{"compound": "IrRu₂YC", "space_group": "P4/mmm", "method": "DFT (r2SCAN)", "plasma energy [eV]": 4.49, "√⟨v_F²⟩ [×10⁵ m/s]": 5.78, "figure of merit ρ_0λ [×10⁻¹⁶ Ω m²]": 14.6, "plasma frequency along the direction where it is lowest [eV]": 3.99, "ω_p,max [eV]": 4.72, "resistivity scaling figure of merit ρλ for the best axis [×10⁻¹⁶ Ω m²]": 13.4}
{"compound": "Ag₅CuY₆", "space_group": "Immm", "method": "DFT (r2SCAN)", "plasma energy [eV]": 4.63, "√⟨v_F²⟩ [×10⁵ m/s]": 5.86, "figure of merit ρ_0λ [×10⁻¹⁶ Ω m²]": 13.9, "plasma frequency along the direction where it is lowest [eV]": 4.59, "ω_p,max [eV]": 4.66, "resistivity scaling figure of merit ρλ for the best axis [×10⁻¹⁶ Ω m²]": 13.7}
{"compound": "Ru₂La₂Si₂B", "space_group": "C2/m", "method": "DFT (r2SCAN)", "plasma energy [eV]": 2.61, "√⟨v_F²⟩ [×10⁵ m/s]": 3.36, "figure of merit ρ_0λ [×10⁻¹⁶ Ω m²]": 26.0, "plasma frequency along the direction where it is lowest [eV]": 1.81, "ω_p,max [eV]": 3.20, "resistivity scaling figure of merit ρλ for the best axis [×10⁻¹⁶ Ω m²]": 18.0}
{"compound": "BiTlK₂", "space_group": "Pbcm", "method": "r2SCAN+rVV10", "plasma energy [eV]": 0.78, "√⟨v_F²⟩ [×10⁵ m/s]": 1.66, "figure of merit ρ_0λ [×10⁻¹⁶ Ω m²]": 158, "plasma frequency along the direction where it is lowest [eV]": 0.39, "ω_p,max [eV]": 0.98, "resistivity scaling figure of merit ρλ for the best axis [×10⁻¹⁶ Ω m²]": 108}
{"compound": "Ti3Ni2Rh2", "space_group": "C2/m", "method": "DFT (r2SCAN)", "plasma energy [eV]": 2.80, "√⟨v_F²⟩ [×10⁵ m/s]": 2.38, "figure of merit ρ_0λ [×10⁻¹⁶ Ω m²]": 16.3, "plasma frequency along the direction where it is lowest [eV]": 2.46, "ω_p,max [eV]": 3.21, "resistivity scaling figure of merit ρλ for the best axis [×10⁻¹⁶ Ω m²]": 12.9}
{"compound": "Rh2CrGe", "space_group": "Fm-3m", "method": "DFT (r2SCAN)", "plasma energy [eV]": 3.08, "√⟨v_F²⟩ [×10⁵ m/s]": 3.26, "figure of merit ρ_0λ [×10⁻¹⁶ Ω m²]": 18.7, "transport spin polarization P_t [%]": 60}
{"compound": "MnPd4Au", "space_group": "Cmmm", "method": "DFT (r2SCAN)", "plasma energy [eV]": 4.92, "√⟨v_F²⟩ [×10⁵ m/s]": 5.00, "figure of merit ρ_0λ [×10⁻¹⁶ Ω m²]": 11.7, "plasma frequency along the direction where it is lowest [eV]": 4.71, "ω_p,max [eV]": 5.10, "resistivity scaling figure of merit ρλ for the best axis [×10⁻¹⁶ Ω m²]": 11.1}
{"compound": "GaZn₂Y₆", "space_group": "Immm", "method": "DFT (r2SCAN)", "plasma energy [eV]": 1.68, "√⟨v_F²⟩ [×10⁵ m/s]": 1.95, "figure of merit ρ_0λ [×10⁻¹⁶ Ω m²]": 37.4, "plasma frequency along the direction where it is lowest [eV]": 1.41, "ω_p,max [eV]": 1.80, "resistivity scaling figure of merit ρλ for the best axis [×10⁻¹⁶ Ω m²]": 33.3}
{"compound": "Pt₃Ni₃Zr₂", "space_group": "Pmmm", "method": "DFT (r2SCAN)", "plasma energy [eV]": 2.22, "√⟨v_F²⟩ [×10⁵ m/s]": 3.17, "figure of merit ρ_0λ [×10⁻¹⁶ Ω m²]": 49.1, "plasma frequency along the direction where it is lowest [eV]": 1.83, "ω_p,max [eV]": 2.39, "resistivity scaling figure of merit ρλ for the best axis [×10⁻¹⁶ Ω m²]": 38.5}
{"compound": "ZnZr₆Hf", "space_group": "Pm3̄", "method": "DFT (r2SCAN)", "plasma energy [eV]": 3.08, "√⟨v_F²⟩ [×10⁵ m/s]": 2.42, "figure of merit ρ_0λ [×10⁻¹⁶ Ω m²]": 13.4}
{"compound": "Zn₅Ba₂Si", "space_group": "Cmcm", "method": "DFT (r2SCAN)", "plasma energy [eV]": 2.34, "√⟨v_F²⟩ [×10⁵ m/s]": 3.04, "figure of merit ρ_0λ [×10⁻¹⁶ Ω m²]": 31.5, "plasma frequency along the direction where it is lowest [eV]": 2.00, "ω_p,max [eV]": 2.89, "resistivity scaling figure of merit ρλ for the best axis [×10⁻¹⁶ Ω m²]": 21.6}
{"compound": "FeCu₅S₄", "space_group": "Pm", "method": "DFT (r2SCAN)", "plasma energy [eV]": 0.37, "√⟨v_F²⟩ [×10⁵ m/s]": 1.23, "figure of merit ρ_0λ [×10⁻¹⁶ Ω m²]": 531, "plasma frequency along the direction where it is lowest [eV]": 0.21, "ω_p,max [eV]": 0.54, "resistivity scaling figure of merit ρλ for the best axis [×10⁻¹⁶ Ω m²]": 327}
{"compound": "AuAgSe₂", "space_group": "C2/m", "method": "DFT (r2SCAN)", "plasma energy [eV]": 1.71, "√⟨v_F²⟩ [×10⁵ m/s]": 4.28, "figure of merit ρ_0λ [×10⁻¹⁶ Ω m²]": 79.5, "plasma frequency along the direction where it is lowest [eV]": 0.95, "ω_p,max [eV]": 2.06, "resistivity scaling figure of merit ρλ for the best axis [×10⁻¹⁶ Ω m²]": 58.2}
{"compound": "Zn₆IrZr₂", "space_group": "P3̄m1", "method": "DFT (r2SCAN)", "plasma energy [eV]": 2.97, "√⟨v_F²⟩ [×10⁵ m/s]": 3.73, "figure of merit ρ_0λ [×10⁻¹⁶ Ω m²]": 22.4, "plasma frequency along the direction where it is lowest [eV]": 2.46, "ω_p,max [eV]": 3.78, "resistivity scaling figure of merit ρλ for the best axis [×10⁻¹⁶ Ω m²]": 14.0}
{"compound": "Zn₈Cu₄Mg", "space_group": "I4/mmm", "method": "DFT (r2SCAN)", "plasma energy [eV]": 5.04, "√⟨v_F²⟩ [×10⁵ m/s]": 8.78, "figure of merit ρ_0λ [×10⁻¹⁶ Ω m²]": 18.9, "plasma frequency along the direction where it is lowest [eV]": 5.02, "ω_p,max [eV]": 5.04, "resistivity scaling figure of merit ρλ for the best axis [×10⁻¹⁶ Ω m²]": 18.7}
{"compound": "Ir₈Ni₂V", "space_group": "C2/m", "method": "DFT (r2SCAN)", "plasma energy [eV]": 4.02, "√⟨v_F²⟩ [×10⁵ m/s]": 3.01, "figure of merit ρ_0λ [×10⁻¹⁶ Ω m²]": 10.1, "plasma frequency along the direction where it is lowest [eV]": 3.85, "ω_p,max [eV]": 4.28, "resistivity scaling figure of merit ρλ for the best axis [×10⁻¹⁶ Ω m²]": 9.11}
{"compound": "Ga₃Ir₂Sc", "space_group": "Cmcm", "method": "DFT (r2SCAN)", "plasma energy [eV]": 4.52, "√⟨v_F²⟩ [×10⁵ m/s]": 6.09, "figure of merit ρ_0λ [×10⁻¹⁶ Ω m²]": 15.5, "plasma frequency along the direction where it is lowest [eV]": 3.76, "ω_p,max [eV]": 5.34, "resistivity scaling figure of merit ρλ for the best axis [×10⁻¹⁶ Ω m²]": 12.2}
{"compound": "Y3RuAg2", "space_group": "P4/mmm", "method": "DFT (r2SCAN)", "plasma energy [eV]": 4.46, "√⟨v_F²⟩ [×10⁵ m/s]": 5.22, "figure of merit ρ_0λ [×10⁻¹⁶ Ω m²]": 13.7, "plasma frequency along the direction where it is lowest [eV]": 4.22, "ω_p,max [eV]": 4.90, "resistivity scaling figure of merit ρλ for the best axis [×10⁻¹⁶ Ω m²]": 12.3}
{"compound": "In₂Ni₂Ca₃", "space_group": "Pbcm", "method": "DFT (r2SCAN)", "plasma energy [eV]": 1.93, "√⟨v_F²⟩ [×10⁵ m/s]": 2.36, "figure of merit ρ_0λ [×10⁻¹⁶ Ω m²]": 34.7, "plasma frequency along the direction where it is lowest [eV]": 1.38, "ω_p,max [eV]": 2.36, "resistivity scaling figure of merit ρλ for the best axis [×10⁻¹⁶ Ω m²]": 25.3}
{"compound": "TiSc₄N₅", "space_group": "I4/mmm", "method": "DFT (r2SCAN)", "plasma energy [eV]": 3.61, "√⟨v_F²⟩ [×10⁵ m/s]": 5.98, "figure of merit ρ_0λ [×10⁻¹⁶ Ω m²]": 23.1, "plasma frequency along the direction where it is lowest [eV]": 2.43, "ω_p,max [eV]": 4.08, "resistivity scaling figure of merit ρλ for the best axis [×10⁻¹⁶ Ω m²]": 18.8}
{"compound": "InAu₄Y₂Ca", "space_group": "R3̄m", "method": "DFT (r2SCAN)", "plasma energy [eV]": 3.86, "√⟨v_F²⟩ [×10⁵ m/s]": 5.26, "figure of merit ρ_0λ [×10⁻¹⁶ Ω m²]": 19.0, "plasma frequency along the direction where it is lowest [eV]": 3.79, "ω_p,max [eV]": 4.00, "resistivity scaling figure of merit ρλ for the best axis [×10⁻¹⁶ Ω m²]": 17.7}
{"compound": "C₁₆H₁₂FeN₆S₄", "space_group": "P2₁/c", "method": "r2SCAN+rVV10", "plasma energy [eV]": 0.58, "√⟨v_F²⟩ [×10⁵ m/s]": 1.05, "figure of merit ρ_0λ [×10⁻¹⁶ Ω m²]": 170, "plasma frequency along the direction where it is lowest [eV]": 0.03, "ω_p,max [eV]": 1.01, "resistivity scaling figure of merit ρλ for the best axis [×10⁻¹⁶ Ω m²]": 57.0}
{"compound": "Ta5Ga2C3", "space_group": "R-3m", "method": "DFT (r2SCAN)", "plasma energy [eV]": 3.25, "√⟨v_F²⟩ [×10⁵ m/s]": 5.13, "figure of merit ρ_0λ [×10⁻¹⁶ Ω m²]": 26.9, "plasma frequency along the direction where it is lowest [eV]": 1.57, "ω_p,max [eV]": 3.82, "resistivity scaling figure of merit ρλ for the best axis [×10⁻¹⁶ Ω m²]": 20.0}
{"compound": "Ga₃ZnTi₅", "space_group": "P6₃/mcm", "method": "DFT (r2SCAN)", "plasma energy [eV]": 1.98, "√⟨v_F²⟩ [×10⁵ m/s]": 1.91, "figure of merit ρ_0λ [×10⁻¹⁶ Ω m²]": 26.7, "plasma frequency along the direction where it is lowest [eV]": 1.35, "ω_p,max [eV]": 2.84, "resistivity scaling figure of merit ρλ for the best axis [×10⁻¹⁶ Ω m²]": 14.2}